[RPBE//rev-vdW-DF2] the reaction MoBr4* + SiCl3* → MoBr3* + SiBrCl3* on Mo/Si-terminated tetragonal MoSi2(110) (remark: this method puts whole depositions too far uphill): reaction energy E_rxn, non-interacting separate adsorbates = 0.68 eV
[LAK with a full core hole on r2SCAN geometries] InGaZnO4 quenched into the amorphous state at 270 K ps⁻¹, O atom (neighbours Ga at 1.83 Å (which has 4 O), Zn at 2.07 Å (4 O), In at 2.19 Å (5 O), In at 2.40 Å (6 O)), defect-free, quenched sample 2, rearranged to a lower form, 1 eV broadening, energy scale calibrated to ZnO's measured peak (remark: such values missed their lab check; a learned potential made the glass): E_onset (O K-edge, σ = 0.25 Mb) = 531.98 eV, intensity-weighted mean energy of the O K-edge absorption (528–548 eV) = 538.45 eV, position of the 1st of 2 absorption peaks at the O K edge = 533.8 eV, O K-edge photoabsorption peak location (no. 2 of 2) = 537.9 eV